DFT results

Calculations on the reaction CH3C(CH)CH2* → CH3CCH2* + CH* on N/Ti-terminated TiN(100) with rev-vdW-DF2 yield a r‡(C–C), breaking bond of 2.12 Å, an abs(ν_imag) at the TS, rigid slab of 234 cm-1, a Bader charge on the adsorbate in the transition state (net) of -0.37 e and a ZPVE correction to the forward barrier height of -0.02 eV.

With rev-vdW-DF2, we obtain for the dissociation step *CCCC → *CCC + *C on the (111) facet of Al₃Sc terminated by both Al and Sc a r‡(C–C), breaking bond of 2.14 Å, an abs(ν_imag) at the TS, rigid slab of 346 cm-1, a Bader charge on the adsorbate in the transition state (net) of -4.64 e and a ZPVE correction to the forward barrier height of -0.06 eV.

With rev-vdW-DF2, we obtain for the CF₃C(O)CO* fragmentation step giving CF₃CO* + CO* on an Rh(211) slab a r‡(C–C), breaking bond of 1.89 Å, an abs(ν_imag) at the TS, rigid slab of 402 cm-1, a Bader charge on the adsorbate in the transition state (net) of -0.98 e and a ZPVE correction to the forward barrier height of -0.06 eV.

With rev-vdW-DF2, we obtain for the CHC(O)CCO* fragmentation step giving CHC(C)O* + CO* on an Ir(211) slab a r‡(C–C), breaking bond of 1.93 Å, an abs(ν_imag) at the TS, rigid slab of 622 cm-1, a Bader charge on the adsorbate in the transition state (net) of -0.70 e and a ZPVE correction to the forward barrier height of -0.07 eV.

With rev-vdW-DF2, we obtain for CCN* → CN* + C* on the Ni-terminated δ-Ni₂Si(100) surface (b < a < c) a r‡(C–C), breaking bond of 1.88 Å, an abs(ν_imag) at the TS, rigid slab of 397 cm-1, a Bader charge on the adsorbate in the transition state (net) of -1.47 e and a ZPVE correction to the forward barrier height of -0.07 eV.

Calculations on the reaction C2H6* → 2 CH3* on Al-terminated θ-CuAl2(001) with rev-vdW-DF2 yield a r‡(C–C), breaking bond of 2.19 Å, an abs(ν_imag) at the TS, rigid slab of 636 cm-1, a Bader charge on the adsorbate in the transition state (net) of -0.51 e and a ZPVE correction to the forward barrier height of -0.15 eV.

Calculations on the dissociation of adsorbed CH₂CH into adsorbed CH₂ and CH on the Si-terminated NbSi₂(101̄2) surface with rev-vdW-DF2 (remark: the barrier may be far too high, as the path may not begin at the reactant's lowest pose) yield a r‡(C–C), breaking bond of 2.01 Å, an abs(ν_imag) at the TS, rigid slab of 341 cm-1, a Bader charge on the adsorbate in the transition state (net) of -1.87 e and a ZPVE correction to the forward barrier height of -0.08 eV.

With rev-vdW-DF2, we obtain for the CH₃CO* fragmentation step giving CH₃* + CO* on an Ni(111) slab a r‡(C–C), breaking bond of 1.86 Å, an abs(ν_imag) at the TS, rigid slab of 436 cm-1, a Bader charge on the adsorbate in the transition state (net) of -0.44 e and a ZPVE correction to the forward barrier height of -0.07 eV.

Calculations on the reaction CCCCC* → CCC* + C2* on Ru(10-15) with rev-vdW-DF2 yield a r‡(C–C), breaking bond of 1.88 Å, an abs(ν_imag) at the TS, rigid slab of 347 cm-1, a Bader charge on the adsorbate in the transition state (net) of -1.83 e and a ZPVE correction to the forward barrier height of -0.04 eV.

Calculations on the CH₃C(CH₂)(CH₃)N* fragmentation step giving CH₃C(CH₃)N* + CH₂* on an Mo(321) slab with rev-vdW-DF2 yield a r‡(C–C), breaking bond of 2.11 Å, an abs(ν_imag) at the TS, rigid slab of 311 cm-1, a Bader charge on the adsorbate in the transition state (net) of -1.43 e and a ZPVE correction to the forward barrier height of -0.09 eV.

With rev-vdW-DF2, we obtain for the splitting of C₂H₅* into CH₃* and CH₂* on the silicon-terminated (021) face of ZrSi₂ (c the shortest axis, b the longest) a r‡(C–C), breaking bond of 2.31 Å, an abs(ν_imag) at the TS, rigid slab of 346 cm-1, a Bader charge on the adsorbate in the transition state (net) of -1.06 e and a ZPVE correction to the forward barrier height of -0.11 eV.

Calculations on the reaction C2H4* → 2 CH2* on Al-terminated Al3Ti(110) with rev-vdW-DF2 yield a r‡(C–C), breaking bond of 2.25 Å, an abs(ν_imag) at the TS, rigid slab of 408 cm-1, a Bader charge on the adsorbate in the transition state (net) of -1.90 e and a ZPVE correction to the forward barrier height of -0.09 eV.

With rev-vdW-DF2, we obtain for the reaction CH2C* → CH2* + C* on Ni/Si-terminated NiSi(111) (remark: the saddle has no imaginary mode on a rigid slab) a r‡(C–C), breaking bond of 2.26 Å, a Bader charge on the adsorbate in the transition state (net) of -2.43 e and a ZPVE correction to the forward barrier height of -0.08 eV.

With rev-vdW-DF2, we obtain for CH₂CHCH* → C₂H₂* + CH₂* over the Si-terminated (011) facet of IrSi (b < a < c) a r‡(C–C), breaking bond of 2.02 Å, an abs(ν_imag) at the TS, rigid slab of 338 cm-1, a Bader charge on the adsorbate in the transition state (net) of -1.32 e and a ZPVE correction to the forward barrier height of -0.09 eV.

Calculations on the reaction cyclo[C(C)CCHCHCH]* → cyclo[CCCHCHCH]* + C* on Al/Ni-terminated NiAl(110) with rev-vdW-DF2 yield a r‡(C–C), breaking bond of 2.11 Å, an abs(ν_imag) at the TS, rigid slab of 225 cm-1, a Bader charge on the adsorbate in the transition state (net) of -2.91 e and a ZPVE correction to the forward barrier height of -0.04 eV.

Calculations on the CH₃CH* fragmentation step giving CH₃* + CH* on an Co(0001) slab with rev-vdW-DF2 yield a r‡(C–C), breaking bond of 1.96 Å, an abs(ν_imag) at the TS, rigid slab of 456 cm-1, a Bader charge on the adsorbate in the transition state (net) of -0.52 e and a ZPVE correction to the forward barrier height of -0.05 eV.

With rev-vdW-DF2, we obtain for CHCHCC(ads) → C₂H₂(ads) + C2(ads) on mixed-terminated (Al/Rh) RhAl(110) a r‡(C–C), breaking bond of 1.95 Å, an abs(ν_imag) at the TS, rigid slab of 326 cm-1, a Bader charge on the adsorbate in the transition state (net) of -2.37 e and a ZPVE correction to the forward barrier height of -0.07 eV.

Calculations on the reaction cyclo[CCCHCHCH]* → CHCHCHCC* on Mo/N-terminated β-Mo2N(001) with rev-vdW-DF2 yield a r‡(C–C), breaking bond of 2.07 Å, an abs(ν_imag) at the TS, rigid slab of 422 cm-1, a Bader charge on the adsorbate in the transition state (net) of -1.40 e and a ZPVE correction to the forward barrier height of -0.08 eV.

With rev-vdW-DF2, we obtain for CH₃CH(ads) → CH₃(ads) + CH(ads) on mixed-terminated (Al/Ir) IrAl(110) a r‡(C–C), breaking bond of 2.21 Å, an abs(ν_imag) at the TS, rigid slab of 327 cm-1, a Bader charge on the adsorbate in the transition state (net) of -0.90 e and a ZPVE correction to the forward barrier height of -0.08 eV.

With rev-vdW-DF2, we obtain for CH₂CC* → CH₂C* + C* on Ru/Si-terminated RuSi(110) (CsCl structure) a r‡(C–C), breaking bond of 1.83 Å, an abs(ν_imag) at the TS, rigid slab of 310 cm-1, a Bader charge on the adsorbate in the transition state (net) of -2.32 e and a ZPVE correction to the forward barrier height of -0.04 eV.

With rev-vdW-DF2, we obtain for the cleavage of adsorbed CCCC into 2 surface-bound C2 fragments on the silicon-terminated (011) surface of PtSi (unit cell with b < a < c) a r‡(C–C), breaking bond of 2.15 Å, an abs(ν_imag) at the TS, rigid slab of 326 cm-1, a Bader charge on the adsorbate in the transition state (net) of -2.45 e and a ZPVE correction to the forward barrier height of -0.09 eV.

With rev-vdW-DF2, we obtain for the reaction CHCC* → CH* + C2* on Si-terminated tetragonal MoSi2(112) (remark: the surface itself rearranges; a much lower path may exist) a r‡(C–C), breaking bond of 2.09 Å, an abs(ν_imag) at the TS, rigid slab of 392 cm-1, a Bader charge on the adsorbate in the transition state (net) of -3.41 e and a ZPVE correction to the forward barrier height of -0.08 eV.

Calculations on the reaction CH2C(CH2)N* → CH2CN* + CH2* on Si-terminated NiSi2(111) with rev-vdW-DF2 yield a r‡(C–C), breaking bond of 2.23 Å, an abs(ν_imag) at the TS, rigid slab of 330 cm-1, a Bader charge on the adsorbate in the transition state (net) of -1.84 e and a ZPVE correction to the forward barrier height of -0.10 eV.

Calculations on the reaction CHCCHC* → 2 CHC* on Cu(111) with rev-vdW-DF2 yield a r‡(C–C), breaking bond of 2.09 Å, an abs(ν_imag) at the TS, rigid slab of 364 cm-1, a Bader charge on the adsorbate in the transition state (net) of -1.09 e and a ZPVE correction to the forward barrier height of -0.09 eV.